DFT results

Y-Au-Cu-In compound YAuCuIn, thin film exposing the (110) face, thickness ≈ 10 Å; DFT-HSE06 (remark: doubtful); density of states within about 0.2 eV of the Fermi energy 0.429 states/eV per atom
(110) La2PAs surface (P4/mmm, no. 123), t_film = 6.0 Å; WC; density of states within about 0.2 eV of the Fermi energy 0.070 states/eV per atom
Sr2Rh (Fm-3m); HISS; density of states within about 0.2 eV of the Fermi energy 0.797 states/eV per atom; mean magnitude of the group velocity on the Fermi surface 4.119 10⁵ m/s
Fe7Ir (I4/mmm), (100) surface, 4.0 Å film; DFT-HSE06; density of states within about 0.2 eV of the Fermi energy 0.380 states/eV per atom; spin polarisation in the vicinity of the Fermi level -51.38 %; largest on-site spin moment 3.330 μB
Y-Pd-Ag compound Y2PdAg (P4/mmm, no. 123); r2SCAN+rVV10; density of states within about 0.2 eV of the Fermi energy 0.715 states/eV per atom; mean magnitude of the group velocity on the Fermi surface 5.234 10⁵ m/s
TiV3 (Cmcm), (010) surface, 8.6 Å film; DFT-HSE06; density of states within about 0.2 eV of the Fermi energy 0.836 states/eV per atom
TiPtAu, (001) film, about 8 Å thick (on the ordered crystal's own axes), with Ag for the outermost Au; DFT-PBEsol; density of states within about 0.2 eV of the Fermi energy 0.979 states/eV per atom
yttrium palladium silicide (YPd2Si2), thin film exposing the (100) face, ~8 Å thick, outermost Pd replaced by Au; v2-sregTM (remark: doubtful); density of states within about 0.2 eV of the Fermi energy 0.484 states/eV per atom
Pd-Ni-In compound Pd4NiIn5 (P4/mmm, no. 123), (110) slab, t_film = 9.1 Å; r2SCAN+rVV10; density of states within about 0.2 eV of the Fermi energy 0.383 states/eV per atom
Rh2Co3 (I4/mmm); WC; density of states within about 0.2 eV of the Fermi energy 1.345 states/eV per atom; spin polarisation in the vicinity of the Fermi level -20.35 %; largest on-site spin moment 1.661 μB
scandium nitride (Sc2N) (P63mc, no. 186), (11-20) slab, t_film = 9.6 Å; DFT-PBEsol; density of states within about 0.2 eV of the Fermi energy 0.938 states/eV per atom
Zr2Ti2BiSb (I4mm), (100) surface, 7.9 Å film; HLE17; density of states within about 0.2 eV of the Fermi energy 1.305 states/eV per atom
hafnium zirconium niobium nitride (Hf2ZrNbN4) (P-6m2, no. 187), (11-20) slab, t_film = 7.7 Å; MGGAC; density of states within about 0.2 eV of the Fermi energy 0.365 states/eV per atom
Ca-Cu-Ga compound Ca2Cu2Ga (Immm, no. 71), (100) slab, t_film = 6.3 Å; DFT-r2SCAN (remark: doubtful); density of states within about 0.2 eV of the Fermi energy 0.552 states/eV per atom
hafnium indium nitride (Hf6In2N) (P-3m1, no. 164), (10-10) slab, t_film = 10.8 Å; DFT-r2SCAN; density of states within about 0.2 eV of the Fermi energy 0.958 states/eV per atom
Ti-V-Mo compound TiV2Mo (F-43m, no. 216); mBEEF; density of states within about 0.2 eV of the Fermi energy 1.772 states/eV per atom; mean magnitude of the group velocity on the Fermi surface 3.569 10⁵ m/s